We ran r2SCAN meta-GGA on AuKTe (space group Pmma, No. 51) and found that its density is 5.90 g/cc and its energy above the convex hull of competing phases is -50 meV per atom. We ran r2SCAN meta-GGA on Mn3GeN (space group Pm-3m, No. 221) and found that its volume is 13 A^3/atom.